* bismuth iridate pyrochlore: r²SCAN+rVV10 magnetic moment 0.00 μB per atom
* BiCdSbSn in R3m: r²SCAN+rVV10 magnetic moment 0.00 μB per atom
* Zr10Sn5Bi3 in P-62m: r²SCAN+rVV10 magnetic moment 0.00 μB per atom
* CuScSe₃Sr in Cmcm: r2SCAN meta-GGA magnetic moment 0.00 μB per atom
* Sb₃Sc₄Te in Cmmm: r²SCAN+rVV10 magnetic moment 0.00 μB per atom
* strontium tellurate in Pbcn: r2SCAN meta-GGA magnetic moment 0.00 μB per atom
* Ni₉ScU₂ in R3m: r2SCAN meta-GGA (remark: the magnetic order is undecided) magnetic moment 0.25 μB per atom
* Cu₂HgS₃SeSn in Cm: r2SCAN meta-GGA magnetic moment 0.00 μB per atom
* ordered ScTe₀.₈Se₀.₂ in C2/m: r2SCAN meta-GGA magnetic moment 0.00 μB per atom
* tantalum triselenide in P2₁/m: rev-vdW-DF2 magnetic moment 0.00 μB per atom
* BiErO₃ in R3c: r2SCAN meta-GGA (remark: 4f moments left out) magnetic moment 0.00 μB per atom
* Nd3Se4 in I-43d: r²SCAN+rVV10 (remark: 4f moments left out) magnetic moment 0.00 μB per atom
* Ag2HgSnSeS3 in Cm: r²SCAN+rVV10 magnetic moment 0.00 μB per atom
* Ta8B11 in Cmcm: r2SCAN meta-GGA magnetic moment 0.00 μB per atom
* B₂CS in I-42d: r2SCAN meta-GGA magnetic moment 0.00 μB per atom
* AgAl₂CuTe₄ in I-4: r²SCAN+rVV10 magnetic moment 0.00 μB per atom
* AlCoV in Cmcm: DFT (PBEsol) magnetic moment 0.00 μB per atom
* Cd₂O₄Ti in Fd-3m: r2SCAN meta-GGA magnetic moment 0.00 μB per atom
* TlI-type tin monosulfide: HSE06+D3 magnetic moment 0.00 μB per atom
* double perovskite barium nickel tungstate: r2SCAN meta-GGA magnetic moment 0.00 μB per atom
* CeGeNNi₂ in Cmcm: r2SCAN meta-GGA magnetic moment 0.00 μB per atom
* Ba3Pt2Zn in Pnma: r2SCAN meta-GGA magnetic moment 0.00 μB per atom
* Fe₂Lu₂NP₂ in C2/m: r2SCAN meta-GGA (remark: the magnetic order is undecided) magnetic moment 0.90 μB per atom
* As₃Mg₂PSn₂ in C2: r2SCAN meta-GGA magnetic moment 0.00 μB per atom
* AuS₂Ta₁₄ in R-3: r2SCAN meta-GGA magnetic moment 0.00 μB per atom
* GeNi₇ in Cmmm: r2SCAN meta-GGA magnetic moment 0.45 μB per atom
* In₄NiSr in Cmcm: r²SCAN+rVV10 magnetic moment 0.00 μB per atom
* Cu₇Hf₆Zn₁₆ in Fm-3m: r2SCAN meta-GGA magnetic moment 0.00 μB per atom
* Na2CuTaSe4 in C2/c: r2SCAN meta-GGA magnetic moment 0.00 μB per atom
* C₄Nb₃Ta₂ in C2/m: r2SCAN meta-GGA magnetic moment 0.00 μB per atom
* Bi8In4Nb3TcO28 in P1: r2SCAN meta-GGA (remark: the magnetic order is undecided) magnetic moment 0.05 μB per atom
* Cu₃Ga₈Ni₂ in R-3m: r2SCAN meta-GGA magnetic moment 0.00 μB per atom